Within harmonic transition-state theory on rev-vdW-DF2, the reaction CHCHC(O)CHC* → CCHC(O)CHC* + H* on Ru(0001) (remark: this method missed its lab check on barriers) is found to have a log10(k1/s⁻¹), forward step, T = 200 °C of 11.2, a log10(k1/s⁻¹), forward step, T = 300 °C of 11.6, a log10(k1/s⁻¹), forward step, T = 400 °C of 11.9 and a lg(k_rev/s⁻¹) at 300 °C, site-normalised, unit coverages of 8.4.

the reaction CH2NH2* → CH2* + NH2* on Mo(110) was studied in harmonic transition-state theory on r²SCAN+rVV10//rev-vdW-DF2 (remark: the same calculation in rev-vdW-DF2 missed its lab check on barriers), where its log10(k1/s⁻¹), forward step, T = 200 °C equals 5.1, its log10(k1/s⁻¹), forward step, T = 300 °C equals 6.5, its log10(k1/s⁻¹), forward step, T = 400 °C equals 7.6 and its lg(k_rev/s⁻¹) at 300 °C, site-normalised, unit coverages equals -4.3.